Calculated properties

[PBEsol] RuCu2Al6 (Fmmm) (remark: doubtful): N(E) within ~0.4 eV of EF = 0.449 states/eV per atom